DFT-r2SCAN predicts that ScZrGe (space group I4/mmm) has an average QTAIM charge of Sc of 1.14 e, an average QTAIM charge of Zr of 1.02 e and an average QTAIM charge of Ge of -2.16 e.
DFT-r2SCAN gives K2AgAcF8 (space group P-1) an energy above the convex hull of 73 meV per atom, a cohesion energy of 4.18 eV/atom, a mass density of 4.49 g/cm^3 and an E_form (SOC) of -2.916 eV/atom.